reconstructed fluorinated rutile TiO2(110) surface bearing both bridging and terminal F, with 3.5 HF adsorbed per nm², cell area 1.15 nm² by r2SCAN+rVV10 (remark: a rebuilt layer, which a real surface needn't reach; from a provisional projection; sensitive to the slab's thickness) -> mean ICOHP per F-Ti bond, added F with 1 Ti neighbors -5.59 eV, mean F-Ti bond order (ICOBI) for added F bonded to 1 Ti 0.81